Formula; Space group; Method; Result
K4NiO4; I-4; r2SCAN; net magnetic moment μ 0.0 μB per atom
NaScBe4P4; P-3m1; HSE06; calculated Eg (direct) 1.35 eV
Li2CaCo2N2; Cmmm; r2SCAN; net magnetic moment μ 0.0 μB per atom
Hf2CS2; P-3m1; r²SCAN+rVV10; E_form -1.4 eV per atom